DFT results

[r2SCAN] Li2Ag2Au2InAl [#115]: E_f = -0.39 eV atom⁻¹
[r2SCAN] CaPt2Ge [#63]: E_f = -0.82 eV atom⁻¹
[r2SCAN+rVV10] Cs2Cu2NpTe4 [#12]: E_f = -0.94 eV atom⁻¹
[r2SCAN] BaNi2SbAs [I4mm]: E_f = -0.65 eV atom⁻¹
[r2SCAN+rVV10] KTlNpCl6 [#163]: E_f = -2.02 eV atom⁻¹
[r2SCAN] SrLa2Pd4Ge4 [#71]: E_f = -0.89 eV atom⁻¹
[r2SCAN] KSmHP3O10 [P-1]: E_f = -2.61 eV atom⁻¹
[r2SCAN] Y2Sc3Rh2 [#12]: E_f = -0.60 eV atom⁻¹
[r2SCAN] YCoP [#109]: E_f = -1.09 eV atom⁻¹
[r2SCAN] Ba2Sr7 [P-31m]: E_f = 0.00 eV atom⁻¹
[r2SCAN] CaNi6Ge4 [P-6m2]: E_f = -0.40 eV atom⁻¹
[r2SCAN] Sc12In3Al [P4/mmm]: E_f = -0.34 eV atom⁻¹